AlMe3 adsorbed on bare amorphous Al2O3, coverage 0.90 per nm², intact | r²SCAN+rVV10 (remark: one small patch, and a learned potential made the glass; at best metastable, as a reacted form is lower in r2SCAN+rVV10) | substrate deformation energy E_def,sub: 0.80 eV | adsorbate deformation energy: 1.46 eV | interaction energy between the deformed adsorbate and the deformed surface: -4.87 eV | nonlocal dispersion contribution to the adsorption energy: -0.26 eV
SiO2 (amorphous, 4.1 surface OH per nm²), O atom (in a molecule with no bond to the surface; bonded to C; accepting 2 H bonds from O) of intact adsorbed tBuCOOH, at a coverage of 0.69/nm² | HSE06 ΔSCF on r²SCAN+rVV10 geometries (remark: not checked against measurements; one small patch, and a learned potential made the glass; the surface is metastable, as it has a lower form) | core-level O 1s binding-energy shift (relative to O bonded to C in gaseous tBuCOOH): 0.25 eV
unsupported ZnO(110) film (NaCl structure, Fm-3m, 5 cation layers), nothing adsorbed on either face | r²SCAN+rVV10 (remark: not checked against measurements) | cation sublattice layer spacing L1–L2 (L1 at the surface, both faces averaged): 1.319 Å | cation sublattice layer spacing L2–L3 (L1 at the surface, both faces averaged): 1.582 Å
InGaZnO4 in the amorphous state, O atom (bonded to 1 In and 2 Ga; 2.71 Å from the defect) at an O vacancy holding one H (charge +1; as H on metal; the missing O was bonded to 1 In, 2 Ga and 1 Zn; nearest metals Ga at 1.9 Å, Zn at 2.1 Å, In at 2.3 Å, Ga at 2.5 Å and Ga at 2.9 Å) | r²SCAN (remark: not checked against measurements; a learned potential made the glass; without the cell's charged background, about 0.2 eV higher per unit of positive charge; with the core hole its sign may differ) | initial-state O 1s core-level shift (CLS) from the mean O binding energy in the defect-free film: 0.18 eV | ΔE_B(O 1s, initial state) with respect to the same site in the defect-free cell: -0.06 eV
an isolated pair of neutral Ga and Zr atoms, lowest electronic state found | scalar-relativistic r²SCAN | relative energy E_rel of the second-lowest vs. the lowest electronic configuration found at 0.8 Å: 0.67 eV | relative energy E_rel of the second-lowest vs. the lowest electronic configuration found at 0.9 Å: 0.48 eV | relative energy E_rel of the second-lowest vs. the lowest electronic configuration found at 1 Å: 0.07 eV | relative energy E_rel of the second-lowest vs. the lowest electronic configuration found at 1.1 Å: 0.36 eV | relative energy E_rel of the second-lowest vs. the lowest electronic configuration found at 1.2 Å: 0.70 eV | relative energy E_rel of the second-lowest vs. the lowest electronic configuration found at 1.3 Å: 0.78 eV
the reaction CH2C(C)C(C)CHO* → CH2C(C)C(C)CO* + H* on Ru(0001) | rev-vdW-DF2 | transition-state C–H bond length for the bond being broken: 1.56 Å | transition-state imaginary-mode wavenumber with immobile slab atoms, sign dropped: 733 cm-1 | total net Bader charge of the adsorbed species in the TS geometry: -1.44 e | ΔZPE‡ (forward): -0.17 eV
pseudomorphic Pt on Mg(0001) | r²SCAN+rVV10 (remark: this method missed its lab check on wetting) | layer 1 addition energy per atom, relative to the equilibrium bulk metal (negative: wets): 0.11 eV | ΔE per atom for adding monolayer 2 from unstrained bulk metal: 1.03 eV | ΔE per atom for adding monolayer 3 from unstrained bulk metal: 0.14 eV | γ(1 ML/substrate) − γ(bare substrate), with μ_metal = E_bulk: 0.20 J/m² | first-layer binding energy per atom with respect to isolated gas-phase atoms (positive if bound): 6.00 eV | energy per film atom to move the first monolayer from on top of the substrate to just below its top layer: -1.10 eV
S-substituted amorphous HfO2 (7.5 O/nm² replaced, initially bare surface), reaction O(surface) + H2S(g) → S(surface) + H2O(g), 1.20 nm^2 surface supercell | RPBE//r²SCAN+rVV10 (remark: not checked against measurements; a rebuilt layer, which a real surface needn't reach; one patch of a glass that a learned potential made; the slab may be too thin) | avg. reaction energy, zero to current coverage: 0.43 eV | ΔE_r averaged over the coverage interval starting at 5.0 nm⁻² and ending at this coverage: 0.84 eV